Calculations on double perovskite Ba2EuNbO6 (No. 87) with DFT (r2SCAN) yield a ΔE for O2 release of 8.45 eV per molecule and a mass loss as O2 in the first decomposition step of 1.3 %. With r2SCAN+U, we obtain for orthorhombic Cs2LiMnO4 (No. 36) a ΔE for O2 release of 3.74 eV per molecule and a mass loss as O2 in the first decomposition step of 1.6 %. With DFT (r2SCAN), we obtain for tetragonal Cs3CrO4F (No. 140) a ΔE for O2 release of 5.88 eV per molecule and a mass loss as O2 in the first decomposition step of 2.5 %. Calculations on cubic Ra2DyBiO6 (No. 225) with r2SCAN+rVV10 yield a ΔE for O2 release of 4.85 eV per molecule and a mass loss as O2 in the first decomposition step of 1.7 %. With r2SCAN+U, we obtain for cubic Ni7O8 (No. 225) (species: O2) a ΔE for O2 release of 0.45 eV per molecule and a mass loss as O2 in the first decomposition step of 3.0 %. Calculations on monoclinic Cs2RbCrO4 (No. 4) with r2SCAN+U (remark: the crystal is unstable) yield a ΔE for O2 release of 6.40 eV per molecule. Calculations on trigonal BaBi2O6 (No. 162) with DFT (r2SCAN) yield a ΔE for O2 release of 0.30 eV per molecule and a mass loss as O2 in the first decomposition step of 1.8 %. Calculations on cubic Ra2LuBiO6 (No. 225) with r2SCAN+rVV10 yield a ΔE for O2 release of 4.64 eV per molecule and a mass loss as O2 in the first decomposition step of 1.7 %.